DFT results

* heavily yttrium-doped ZnO (P63mc, 2.78% of the zinc replaced, 1.2×10²¹ dopant atoms/cm³), periodic array of neutral dopants, at the undoped r2SCAN lattice, no spin-orbit coupling: DFT (r2SCAN) (remark: the same calculation in HSE06 missed its lab check) calculated change in the band gap on doping (between the host-like band edges) 0.035 eV
* Ge (Fd-3m) with N on 0.463% of the Ge sites (2.0×10²⁰ cm⁻³), periodic array of neutral dopants, at the undoped r2SCAN lattice, no spin-orbit coupling, conduction band edge taken at L: LAK on r2SCAN geometries (remark: not checked against measurements) calculated change in the band gap on doping (between the host-like band edges) 0.044 eV